Calculated properties

Compound	Space group	System	Functional	Remark	Bulk modulus B [GPa]
Re3Si	Fm-3m, cubic	-	HISS	-	373
L12 Ni3Fe	Pm-3m	-	EAM (force field)	-	159
NbCoCu4	F-43m, cubic	fixed NbIrCu4 cell	r2SCAN	-	163
Ti3Se2Te4	P-3m1	on the lattice of Zr3Se2Te4	r2SCAN+D3(BJ)	-	12
CdGeI4	C2/m	-	r2SCAN+rVV10	-	18
Fe3Pb4	C2/m, monoclinic	-	PET-OMat-S (machine-learned potential)	-	57
Nb3CrN3	Immm	-	SevenNet-l3i5 (machine-learned potential)	-	254
BaAgNaSe2	Cmme, orthorhombic	-	HSE12+SOC	-	35
WTa3Co7Cu	P3m1, trigonal	-	EAM (force field)	-	195
Lu2ScInN	P4/mmm, tetragonal	fixed Y2ScInN cell	PET-OMat-S (machine-learned potential)	-	76
Sc5Co	C2/m	-	PET-OMat-S (machine-learned potential)	-	57
KInBr3	R3, rhombohedral	-	PBEsol	-	17
YBiC3N6	Cm, monoclinic	-	PET-OMAD-S (machine-learned potential)	-	95
MgZrHg	P4/nmm, tetragonal	-	HSE06	-	67
TiPt4Cu	F-43m	-	MACE-MPA-0 (machine-learned potential)	-	204
Fe2Pt6CuAg	Cm, monoclinic	-	PET-OMat-S (machine-learned potential)	-	182
Pt3PdIn2	P4/mmm, tetragonal	-	PET-MAD-S 1.6 (machine-learned potential)	doubtful: the cell is unstable against strain in DFT	157
Tl2SrZn2S4	C2/m, monoclinic	-	PBEsol	-	30
CaMgZnSi2	I-4m2, tetragonal	-	HISS	-	66
Gd6As2P3Te	C2/m, monoclinic	-	PBEsol	-	80
Mo2Co5Ir	Amm2, orthorhombic	-	SevenNet-l3i5 (machine-learned potential)	-	264
Cs4RbCuO2Se	P4/mmm, tetragonal	-	SevenNet-l3i5 (machine-learned potential)	-	19
BaAl2Ga2O7	P63/m	at 4.5 GPa	HSE06	-	178
ZrCo3Ge2Si2	Pm, monoclinic	-	HSE06	doubtful: it relaxed to a cell whose proportions differ from the given one's by over 8%	155
C7Br5N	Pc, monoclinic	-	rVV10	-	13
Li4SnS4	I-42m, tetragonal	-	PBEsol	-	22
Ca2PdH4	I4/mmm, tetragonal	-	SOGGA11	-	41
U2Fe2Ga	P4/mbm	-	PBEsol	-	172
Sc2PSe	Pmmn, orthorhombic	-	PET-MAD-S 1.6 (machine-learned potential)	-	82
Mg2Fe3Ga	R-3m	-	r2SCAN	-	96
BiGaCl6	R-3, rhombohedral	-	SevenNet-0 (machine-learned potential)	-	16
Pd7Cd	Fm-3m, cubic	-	PBEsol	-	186